Calculated properties

1. monoclinic GaTe in C2/m, sheet, 1 layer: PBE+D3(BJ) cleavage energy 0.3 J/m2